Simulation summary

Boltzmann equation in r2SCAN, with Ga's mass set to 114.8 gives hexagonal GaYO3 (P6_3cm) (temperature: 300, mass of: Ga, mass: 114.8) a coherence fraction κC/(κP + κC) at room temperature from r2SCAN BTE calculations with one element's mass modified of 6.01 %, a four-phonon contribution to the total scattering rate of heat-carrying phonons at room temperature with one element's mass modified (BTE, r2SCAN) of 4.5 %, a mean free path above which phonons carry half of the heat at room temperature (Boltzmann transport equation, r²SCAN, altered mass for one element) of 101.6 nm, a κph,a (300 K, r2SCAN BTE, modified mass for one atomic species) of 9.28 W/m·K, a b-direction κph at room temperature from the Peierls–Boltzmann equation at the r²SCAN level, with one element assigned a different atomic mass of 9.28 W/m·K and a r²SCAN Boltzmann transport lattice thermal conductivity κ_lat along c at room temperature with an artificial mass for one element of 13.30 W/m·K.

r2SCAN predicts that calcium tantalum niobium oxide (Ca3Ta4Nb2O12) (Pmm2) has a crystallographic density Dx of 7.71 g/cm^3 and a cohesive energy of the solid of 6.96 eV/atom.